Computed values

## Ba$_6$PdP in C2/m
r²SCAN+rVV10 results
C44: 5.1 GPa
C55: 10.1 GPa
C66: 6.0 GPa
C15: -1.8 GPa
C25: 0.0 GPa
C35: -0.8 GPa

## Sc4CuAl in Cm
r2SCAN results
C11: 114 GPa
C12: 42.5 GPa
C13: 55.9 GPa
C22: 105 GPa
C23: 44.0 GPa
C33: 129 GPa

## AgRhO$_2$ in P6$_3$/mmc
r2SCAN results
C11: 233 GPa
C12: 101 GPa
C13: 125 GPa
C33: 343 GPa
C44: 15.2 GPa

## Mg$_2$FeV$_3$O$_{11}$ in P-1
r²SCAN+U results
C11: 214 GPa
C12: 86.6 GPa
C13: 102 GPa
C22: 229 GPa
C23: 71.6 GPa
C33: 175 GPa

## Ba$_3$Ge$_4$P$_6$ in P2$_1$/m
r²SCAN+rVV10 results
C46: 0.0 GPa

## NaSn(C$_2$O$_4$)F·H$_2$O in P-1
r²SCAN+rVV10 results
C44: 9.2 GPa
C55: 18.2 GPa
C66: 10.1 GPa
C14: -6.2 GPa
C15: -2.2 GPa
C16: 0.4 GPa

## C$_{26}$H$_{26}$Cu$_2$N$_8$O$_8$ in P-1
r²SCAN+rVV10 results
C44: 10.2 GPa
C55: 9.8 GPa
C66: 18.0 GPa
C14: 0.0 GPa
C15: -4.7 GPa
C16: -14.6 GPa

## LiNd2OsO6 in P21/c
r2SCAN results
C11: 204 GPa
C12: 91.5 GPa
C13: 88.4 GPa
C22: 152 GPa
C23: 97.1 GPa
C33: 212 GPa

## CaLa$_5$Se$_6$ in C2/m
r²SCAN+rVV10 results
C44: 59.1 GPa
C55: 59.3 GPa
C66: 39.6 GPa
C15: -28.0 GPa
C25: 28.0 GPa
C35: -0.3 GPa

## NbV3Mo in C2/m
r2SCAN results
C46: -21.0 GPa

## Mg$_3$ZrZn$_4$ in P4/mmm
r2SCAN results
C11: 149 GPa
C12: 14.9 GPa
C13: 53.7 GPa
C33: 102 GPa
C44: 63.1 GPa
C66: 30.5 GPa

## Sr$_2$Au$_3$Zn$_4$Ga in P-4m2
r2SCAN results
C11: 96.3 GPa
C12: 39.2 GPa
C13: 69.4 GPa
C33: 92.1 GPa
C44: 21.3 GPa
C66: 11.2 GPa